First-principles data

Formula & Symmetry & Theory & Electron-phonon coupling constant λ \\
\hline
ordered BaGa$_{1.5}$Al$_{0.5}$ & Cm, No. 8 & linear response in PBEsol & 0.18 \\